First-principles data

- aluminum selenide [Cc]: r2SCAN shifted to the HSE06 gap refractive index n (λ → ∞) 2.34, optical permittivity ε_opt 5.48, refractive index at 589 nm 2.46, long-wavelength refractive-index anisotropy 0.034, 589 nm birefringence 0.038, Abbe no. 15
- RbInSnAs2 [C2/m]: r2SCAN+rVV10 shifted to the HSE06 gap refractive index n (λ → ∞) 4.01, optical permittivity ε_opt 16.0, refractive index at 589 nm 4.90, long-wavelength refractive-index anisotropy 1.781, 589 nm birefringence 2.155, photon energy at which the direct absorption coefficient reaches 1 μm⁻¹ 0.62 eV
- Cs3Tl3CdBr8 [R-3m]: r2SCAN+rVV10 shifted to the HSE06 gap refractive index n (λ → ∞) 1.83, optical permittivity ε_opt 3.34, refractive index at 589 nm 1.88, long-wavelength refractive-index anisotropy 0.001, 589 nm birefringence 0.003, Abbe no. 22
- Tl2InGaBr6 [R-3]: r2SCAN+rVV10 shifted to the HSE06 gap refractive index n (λ → ∞) 2.22, optical permittivity ε_opt 4.93, refractive index at 589 nm 2.48, long-wavelength refractive-index anisotropy 0.101, 589 nm birefringence 0.226, photon energy at which the direct absorption coefficient reaches 1 μm⁻¹ 2.45 eV
- Hg3VS2F6 [C2/m]: r2SCAN+U+rVV10 shifted to the HSE06 gap refractive index n (λ → ∞) 1.98, optical permittivity ε_opt 3.92, refractive index at 589 nm 2.03, long-wavelength refractive-index anisotropy 0.177, 589 nm birefringence 0.196, Abbe no. 28
- Cs2NaBiBr6 [P21/c]: r2SCAN+rVV10 shifted to the HSE06 gap refractive index n (λ → ∞) 1.92, optical permittivity ε_opt 3.70, refractive index at 589 nm 2.00, long-wavelength refractive-index anisotropy 0.005, 589 nm birefringence 0.006, Abbe no. 17
- K3Y2InS6 [C2/m]: r2SCAN+rVV10 shifted to the HSE06 gap refractive index n (λ → ∞) 2.20, optical permittivity ε_opt 4.86, refractive index at 589 nm 2.32, long-wavelength refractive-index anisotropy 0.118, 589 nm birefringence 0.165, Abbe no. 13
- AgAl11O17 [Cmcm]: r2SCAN shifted to the HSE06 gap refractive index n (λ → ∞) 1.65, optical permittivity ε_opt 2.73, refractive index at 589 nm 1.67, long-wavelength refractive-index anisotropy 0.014, 589 nm birefringence 0.017, Abbe no. 68
- Fr2TlYBr6 [Fm-3m]: r2SCAN+rVV10 shifted to the HSE06 gap refractive index n (λ → ∞) 1.83, optical permittivity ε_opt 3.35, refractive index at 589 nm 1.88, Abbe no. 24, photon energy at which the direct absorption coefficient reaches 1 μm⁻¹ 4.59 eV, calculated onset energy in excess of the band gap Eg 0.17 eV
- AcTeBr [Pnma]: r2SCAN+rVV10 shifted to the HSE06 gap refractive index n (λ → ∞) 2.55, optical permittivity ε_opt 6.52, refractive index at 589 nm 2.76, long-wavelength refractive-index anisotropy 0.074, 589 nm birefringence 0.119, photon energy at which the direct absorption coefficient reaches 1 μm⁻¹ 2.56 eV
- C16H14N6O [P-1]: r2SCAN+rVV10 shifted to the HSE06 gap refractive index n (λ → ∞) 1.74, optical permittivity ε_opt 3.04, refractive index at 589 nm 1.78, long-wavelength refractive-index anisotropy 0.101, 589 nm birefringence 0.118, Abbe no. 28
- CsCm2Ti2NbO10 [Cm]: r2SCAN shifted to the HSE06 gap refractive index n (λ → ∞) 2.11, optical permittivity ε_opt 4.44, refractive index at 589 nm 2.16, long-wavelength refractive-index anisotropy 0.062, 589 nm birefringence 0.061, Abbe no. 28
- orthorhombic strontium fluoride: r2SCAN shifted to the HSE06 gap refractive index n (λ → ∞) 1.50, optical permittivity ε_opt 2.26, refractive index at 589 nm 1.51, long-wavelength refractive-index anisotropy 0.003, 589 nm birefringence 0.003, Abbe no. 110; vs expt.: refractive index 1.482 (PbCl2 type, at 589 nm); SrF2 (fluorite, Fm-3m): electronic permittivity 2.08
- NaTaBr6 [R-3]: r2SCAN+rVV10 shifted to the HSE06 gap refractive index n (λ → ∞) 2.18, optical permittivity ε_opt 4.73, refractive index at 589 nm 2.38, long-wavelength refractive-index anisotropy 0.018, 589 nm birefringence 0.034, Abbe no. 5.8
- SrGeO2S [Cmcm]: r2SCAN shifted to the HSE06 gap refractive index n (λ → ∞) 1.92, optical permittivity ε_opt 3.67, refractive index at 589 nm 1.96, long-wavelength refractive-index anisotropy 0.030, 589 nm birefringence 0.037, Abbe no. 33
- RbTlBe2F6 [Imma]: r2SCAN shifted to the HSE06 gap refractive index n (λ → ∞) 1.54, optical permittivity ε_opt 2.38, refractive index at 589 nm 1.56, long-wavelength refractive-index anisotropy 0.056, 589 nm birefringence 0.067, Abbe no. 42
- Na2In2IrO6 [C2/m]: r2SCAN shifted to the HSE06 gap refractive index n (λ → ∞) 2.46, optical permittivity ε_opt 6.04, refractive index at 589 nm 1.87, long-wavelength refractive-index anisotropy 0.913, 589 nm birefringence 2.784, photon energy at which the direct absorption coefficient reaches 1 μm⁻¹ 1.50 eV
- Rb5Fe3O6 [I-42d]: r2SCAN+U shifted to the HSE06 gap refractive index n (λ → ∞) 1.82, optical permittivity ε_opt 3.30, refractive index at 589 nm 1.88, long-wavelength refractive-index anisotropy 0.012, 589 nm birefringence 0.016, Abbe no. 17
- KCuHfSeS2 [Cmcm]: r2SCAN shifted to the HSE06 gap refractive index n (λ → ∞) 2.60, optical permittivity ε_opt 6.74, refractive index at 589 nm 2.87, long-wavelength refractive-index anisotropy 0.456, 589 nm birefringence 0.701, photon energy at which the direct absorption coefficient reaches 1 μm⁻¹ 1.37 eV
- SrSmCuSe2S [Cmcm]: r2SCAN shifted to the HSE06 gap refractive index n (λ → ∞) 2.55, optical permittivity ε_opt 6.49, refractive index at 589 nm 2.76, long-wavelength refractive-index anisotropy 0.072, 589 nm birefringence 0.079, photon energy at which the direct absorption coefficient reaches 1 μm⁻¹ 2.54 eV
- LaCrSnO6 [P-31c]: r2SCAN+U shifted to the HSE06 gap refractive index n (λ → ∞) 2.33, optical permittivity ε_opt 5.43, refractive index at 589 nm 3.23, long-wavelength refractive-index anisotropy 0.038, 589 nm birefringence 0.267, photon energy at which the direct absorption coefficient reaches 1 μm⁻¹ 2.08 eV
- Li3Ce2AgSe6 [C2/m]: r2SCAN shifted to the HSE06 gap refractive index n (λ → ∞) 2.94, optical permittivity ε_opt 8.67, refractive index at 589 nm 2.46, long-wavelength refractive-index anisotropy 0.279, 589 nm birefringence 0.810, photon energy at which the direct absorption coefficient reaches 1 μm⁻¹ 1.52 eV
- NaSeO2Cl [P2_1/m]: r2SCAN shifted to the HSE06 gap refractive index n (λ → ∞) 1.96, optical permittivity ε_opt 3.83, refractive index at 589 nm 2.03, long-wavelength refractive-index anisotropy 0.353, 589 nm birefringence 0.428, Abbe no. 17
- ordered K0.6Na0.4I [Immm]: r2SCAN shifted to the HSE06 gap with spin–orbit coupling refractive index n (λ → ∞) 1.77, optical permittivity ε_opt 3.13, refractive index at 589 nm 1.81, long-wavelength refractive-index anisotropy 0.003, 589 nm birefringence 0.003, Abbe no. 25
- RbLiPbS2 [C2/m]: r2SCAN+rVV10 shifted to the HSE06 gap refractive index n (λ → ∞) 2.20, optical permittivity ε_opt 4.85, refractive index at 589 nm 2.35, long-wavelength refractive-index anisotropy 0.049, 589 nm birefringence 0.083, photon energy at which the direct absorption coefficient reaches 1 μm⁻¹ 2.63 eV
- RbUCl6 [R-3m]: r2SCAN+U shifted to the HSE06 gap refractive index n (λ → ∞) 1.78, optical permittivity ε_opt 3.16, refractive index at 589 nm 1.83, long-wavelength refractive-index anisotropy 0.023, 589 nm birefringence 0.026, Abbe no. 19
- farringtonite-type MgCo2(PO4)2: r2SCAN+U shifted to the HSE06 gap refractive index n (λ → ∞) 1.64, optical permittivity ε_opt 2.68, refractive index at 589 nm 1.65, long-wavelength refractive-index anisotropy 0.038, 589 nm birefringence 0.040, Abbe no. 57
- Na3VOS3 [Cmc2_1]: r2SCAN shifted to the HSE06 gap refractive index n (λ → ∞) 2.12, optical permittivity ε_opt 4.51, refractive index at 589 nm 2.30, long-wavelength refractive-index anisotropy 0.274, 589 nm birefringence 0.409, Abbe no. 6.6
- WMoSeS3 [P3m1]: r2SCAN+rVV10 shifted to the HSE06 gap refractive index n (λ → ∞) 3.45, optical permittivity ε_opt 11.9, refractive index at 589 nm 4.40, long-wavelength refractive-index anisotropy 0.754, 589 nm birefringence 1.717, photon energy at which the direct absorption coefficient reaches 1 μm⁻¹ 1.99 eV
- Sr2CoMoO6 [Fm-3m]: r2SCAN+U shifted to the HSE06 gap refractive index n (λ → ∞) 2.33, optical permittivity ε_opt 5.44, refractive index at 589 nm 2.53, photon energy at which the direct absorption coefficient reaches 1 μm⁻¹ 2.63 eV, calculated onset energy in excess of the band gap Eg 0.37 eV, photon energy at which the direct absorption coefficient reaches 10 μm⁻¹ 2.78 eV
- RbAgOsBr6 [C2]: r2SCAN+rVV10 shifted to the HSE06 gap refractive index n (λ → ∞) 2.11, optical permittivity ε_opt 4.46, long-wavelength refractive-index anisotropy 0.155, 589 nm birefringence 1.035, photon energy at which the direct absorption coefficient reaches 1 μm⁻¹ 1.39 eV, calculated onset energy in excess of the band gap Eg 0.00 eV
- Bi2GeSe4 [R-3m]: r2SCAN+rVV10 shifted to the HSE06 gap refractive index n (λ → ∞) 4.44, optical permittivity ε_opt 19.7, refractive index at 589 nm 6.22, long-wavelength refractive-index anisotropy 0.196, 589 nm birefringence 1.111, photon energy at which the direct absorption coefficient reaches 1 μm⁻¹ 1.29 eV